Calculated properties

Within optB88-vdW//rev-vdW-DF2, Me-amd adsorbed on Ru(10-15) precovered with 23.6 B per nm² (1.69 nm² cell, Me-amd: N,N'-dimethylacetamidinate) (remark: the same calculation in rev-vdW-DF2 missed its lab check on clean surfaces; the search may have missed a lower arrangement of the layer; the clean surface's cell may differ in width) is found to have a change in adsorption energy from the clean surface (positive if weaker) of -0.79 eV.

Within rev-vdW-DF2, HI on I/Mo(110) at an I precoverage of 5.3 atoms/nm² (in-plane cell area 1.12 nm²) (remark: this method missed its lab check on clean surfaces; an adsorbed state may be short-lived) is found to have a change in adsorption energy from the clean surface (positive if weaker) of 0.36 eV.